Hf₄GeC₂P (P6̄m2) | r²SCAN | density of states within about 0.2 eV of the Fermi energy: 0.288 states/eV per atom
Cu₂Al (Cmmm) | r²SCAN | volume: 12.4 Å^3/atom